ordered Ta0.5Nb0.5W [No. 216], Ti_Nb defect, 1 in 8 | BLYP (remark: doubtful: it includes the strain energy of another functional's geometry) | energy of substitution -0.01 eV
Y2I3 [No. 12], Ti_Y defect (9-fold site), 1 in 12 | optB86b-vdW (remark: doubtful: it includes the strain energy of another functional's geometry) | energy of substitution 1.65 eV
LaRuSi2 [P21/m], Pt substituting for Ru, 1 in 8 | MACE-MPA-0 (machine-learned potential) | energy of substitution -0.46 eV
HfTaGe [No. 139], Pb_Ge defect, 1 in 10 | r2SCAN meta-GGA | energy of substitution 2.16 eV
CrCoPt2 [No. 123], Cu_Co defect, 1 in 8 | r2SCAN meta-GGA | energy of substitution -0.59 eV
Hf2Ti2GeSi7 [No. 5], As_Ge defect, 1 in 4 | rev-vdW-DF2 (remark: doubtful: it includes the strain energy of another functional's geometry) | energy of substitution -0.35 eV
NaCu3V4O12 [No. 204], Ni_Cu defect, 1 in 6 | HSE06 hybrid DFT | energy of substitution -5.13 eV
MgAl2O4 spinel [No. 227], Hg_Al defect, 1 in 16 | TM (remark: doubtful: it includes the strain energy of another functional's geometry) | energy of substitution 9.38 eV
CaZn2Sb2 [No. 38], P_Sb defect (8-fold site), 1 in 12 | r2SCAN+SOC (remark: doubtful: it includes the strain energy of another functional's geometry) | energy of substitution -0.22 eV
Nb6WCN6 [Cm], O substituting for N (site 3 of 6), 1 in 12 | r2SCAN meta-GGA | energy of substitution -1.16 eV
Y6In2N [Fm-3m], Ge substituting for In, 1 in 8 | vdW-DF-cx (remark: doubtful: it includes the strain energy of another functional's geometry) | energy of substitution -0.13 eV
Sc5Si3 [No. 193], In_Sc defect (8-fold site), 1 in 30 | SCAN+rVV10 (remark: doubtful: it includes the strain energy of another functional's geometry) | energy of substitution 1.68 eV